Calculated properties

Task: estimate the CCSD(T)//ωB97X-D3(BJ) result for gaseous TiF2(NMe2) (name: (dimethylamido)difluorotitanium) (remark: not checked against measurements; a ground state's spin is unsure; this method's vertical and adiabatic electronic energies are in an impossible order, so at least one is poor).
Answer: adiabatic electron affinity E$_{ea}$ 0.41 eV

Q: What does HSE06-D3(BJ)//r2SCAN+rVV10 give for the ligand transfer F* + SiCl(CH3)3 → Cl* + SiF(CH3)3, which hands Cl to a top Ga atom (originally bonded to 5 F) on GaF$_3$(01$\bar{1}$2) slab at its fivefold-coordinated site (2.01 nm² cell) (remark: not checked against measurements)?
A: The energy of the deepest minimum found relative to the separated reactants is -2.07 eV.

Task: estimate the RPBE on rescaled r2SCAN geometries result for brittle cleavage along a (001) sheet of Sc solutes occupying Mo lattice sites in molybdenum disilicide (MoSi$_2$) [I4/mmm, No. 139] (C11b structure, 2.44 Sc per nm² or 1 per 4 primitive cells of the plane, neutral cell, cut between atomic planes 1.33 Å apart, with Si outermost on both sides) (remark: not checked against measurements).
Answer: change in relaxed work of separation per Sc atom (bulk-to-surface segregation energy, negative if embrittling) -1.90 eV, change in relaxed work of separation ΔW$_{sep}$/W$_{sep}$,0 relative to the pure crystal -16.8 % and relaxed W$_{sep}$ (total for the two surfaces) 3.61 J m⁻²

Task: estimate the transition-state theory with Eckart tunneling on r2SCAN-D4//ωB97X-D3(BJ) result for the gas-phase silylation NbCl5 + Si2Cl6 → Nb(SiCl3)Cl4 + SiCl4 (remark: not checked against measurements).
Answer: log10 k at 100 °C (high-pressure limit, k in cm³ molecule⁻¹ s⁻¹) -40.2, log10 k at 200 °C (high-pressure limit, k in cm³ molecule⁻¹ s⁻¹) -35.0, log10 k at 300 °C (high-pressure limit, k in cm³ molecule⁻¹ s⁻¹) -31.6 and log10 k at 400 °C (high-pressure limit, k in cm³ molecule⁻¹ s⁻¹) -29.2